Simulation summary

Within LAK ΔSCF on r2SCAN geometries, an In atom (neighbours O at 2.07, 2.14, 2.16 and 2.20 Å; H at 1.80 Å; nearest metal Ga at 3.03 Å; 1.8 Å from the defect) at an O vacancy holding two H (charge 0; as two H on metals; the missing O was bonded to 3 In; nearest metals In at 1.9 Å, In at 2.1 Å, In at 2.3 Å, In at 3.1 Å and Ga at 3.4 Å) in In-Ga-Zn oxide (amorphous, 2:1:1 metal atomic ratio) (remark: not checked against measurements; a learned potential made the glass) is found to have an In 3d core-level binding energy shift relative to the In average in the defect-free film of 0.22 eV.
A N_O-Si_Al pair in rhombohedral perovskite LaAlO3 (in its lowest form at each charge) was studied in DD-r2SCAN (remark: not checked against measurements), where its (4+/+) charge transition level above the VBM equals 1.53 eV.
Within transition-state theory with Eckart tunneling on ωB97M-V//ωB97X-D3(BJ), the gas-phase oxidative addition Ni(CO)3 + H2S → NiH(SH)(CO)3 (remark: this method missed its lab check on rates; may be far slower at low pressure) is found to have a log10 of the fraction of collisions leading to reaction at 100 °C (high-pressure limit) of -17.6, a log10 of the fraction of collisions leading to reaction at 200 °C (high-pressure limit) of -14.6, a log10 of the fraction of collisions leading to reaction at 300 °C (high-pressure limit) of -12.7 and a log10 of the fraction of collisions leading to reaction at 400 °C (high-pressure limit) of -11.3.
Within binary-encounter-Bethe (BEB) theory on Hartree-Fock orbitals with an ωB97M-V threshold, gaseous GaMe3(py) (name: trimethyl(pyridine)gallium) (remark: not checked against measurements) is found to have a total electron impact ionisation cross-section at 70 eV of 23.9 Å², a total electron impact ionisation cross-section at 100 eV of 23.4 Å², a total electron impact ionisation cross-section at 200 eV of 18.7 Å², a total electron impact ionisation cross-section at 500 eV of 11.2 Å² and a total electron impact ionisation cross-section at 1000 eV of 6.87 Å².
the formation of CH2CH2OH* and H* from CH3CH2OH* on the Rh(111) slab with EtCp preadsorbed at a surface density of 1.9 nm⁻² (1.57 nm² cell) was studied in RPBE//rev-vdW-DF2 (remark: not checked against measurements), where its reaction energy with each species adsorbed separately equals 0.33 eV.
SiMe3(NHSiMe3) adsorbed on GaN(0001), with OH on three in four of the top Ga atoms and H2O on the rest (coverage 0.95 per nm², intact) was studied in ωB97M-V//r2SCAN+rVV10 (remark: not checked against measurements; the slab has an unscreened polarization field; the surface is metastable, as it has a lower form), where its E_ads (negative for stable adsorption) equals -0.66 eV.
Within r2SCAN molecular dynamics, the recoil ejection of Co from the surface of bare Co(0001) surface (kick along the outward normal to the Co atom, which has 9 Co-Co bonds to the surface and is outermost, 0.63 nm² cell at 0 K) (remark: this method missed its lab check on differences between elements' cohesive energies; from the kinematics of one elastic head-on hit from behind, so not a sputtering threshold) is found to have an E_min for He ions to deliver the threshold recoil of 26.9 eV, an E_min for Ne ions to deliver the threshold recoil of 8.44 eV, an E_min for Ar ions to deliver the threshold recoil of 6.66 eV, an E_min for Kr ions to deliver the threshold recoil of 6.61 eV, an E_min for Xe ions to deliver the threshold recoil of 7.50 eV and an electron energy at which the maximum energy transfer T_max equals the threshold recoil energy of 150 keV.
Within r2SCAN+rVV10, the etch step (*N)SiF3 + HCl(g) → *NH + SiClF3(g) (HCl breaking the last Si-N back bond; once the site has reacted with 2 HF) on amorphous Si3N4 with 4.3 NH2 and 4.3 NH per nm² (at the Si that starts bonded to F at 1.57, F at 1.58, F at 1.59 and N at 1.68 Å, whose 1.68 Å bond breaks, 1.16 nm² cell) (remark: not checked against measurements; its edge-sharing tetrahedra may be unusually reactive; one patch of a glass that a learned potential made; one site of one small amorphous model; the reference surface relaxed to a lower form; the surface is metastable, as it has a lower form) is found to have an overall reaction energy (isolated reactants to isolated products) of 0.17 eV and a final-state energy relative to the separated reactants (products still adsorbed) of -0.06 eV.
C on O's site next to interstitial H in bixbyite In2O3 (space group Ia-3) (net spin 1 μB at charge 0 and 0 μB at charge -1) was studied in HSE06 (remark: one charge is never the lowest (negative U); the carrier changes its orbital on the way; the host also self-traps holes; from an extrapolated curve; such barriers missed their lab check, and real ones can be far lower), where its classical hole trapping barrier from configuration-coordinate potential energy curves, defect charge -1 before capture equals 0.96 eV.
Within ωB97X-D3(BJ), the gas-phase ligand-exchange reaction Al(C2H5)2Cl + Zn(C2H5)2 → Al(C2H5)3 + Zn(C2H5)Cl is found to have an activation entropy at 298 K and 1 bar relative to the separated reactants on the singlet surface of -180.7 J/(mol K) and a zero-point energy correction to the activation enthalpy from separated reactants (singlet pathway) of 3.5 kJ/mol.
Within RPBE-D3(0) on r2SCAN+rVV10 geometries, a single H atom on free-standing monolayer 1H-MoS2 with two S vacancies, one per face, as close together as possible (remark: r2SCAN+rVV10 missed the one such barrier measured; only between two bound sites, not for getting free; leaving the opening costs more; partly strain, at r2SCAN+rVV10's lattice constant) is found to have a barrier to cross the sheet from the site where it first adsorbs of 0.37 eV.
Within HSE06 on r2SCAN geometries, an In atom (bonded to 5 O; 3.96 Å from the defect) at an O vacancy holding one H (charge +1; as H on metal; the missing O was bonded to 3 In and 1 Ga; nearest metals In at 2.3 Å, In at 2.4 Å, Ga at 2.4 Å, In at 2.5 Å and Ga at 2.8 Å) in In-Ga-Zn oxide (amorphous, 2:3:1 metal atomic ratio) (remark: such values missed their lab check, which had only other elements; a learned potential made the glass) is found to have a C_Q(¹¹⁵In) of 200 MHz.